Ti2NbCo6Ni3 (R3m, no. 160), (11-20) biaxial strain, ε = -1% by HSE => E_strained − E_unstrained 3.258 meV/atom, average in-plane stress (σ_xx + σ_yy)/2 (tensile > 0) -4.662 GPa
TaNO (C2/m, no. 12), +2.25% [100]/[010] shear strain by TASK => effective mass of electrons 1.17 m_e